reduced-density amorphous InGaZnO$_4$ (ρ = 5.53 g cm⁻³), O atom (bonded to 4 In; 3.52 Å from the defect) at interstitial H (charge +1; as a hydroxyl; nearest metals Zn at 2.6 Å, In at 2.7 Å, In at 2.8 Å, Ga at 3.2 Å and Ga at 3.2 Å)
functional: r2SCAN
remark: such values missed their lab check; a learned potential made the glass; includes a lasting rearrangement of the glass; the sign means little, as η is near 1
quadrupole coupling C_Q of ¹⁷O: 0.54 MHz
field-gradient asymmetry η: 0.97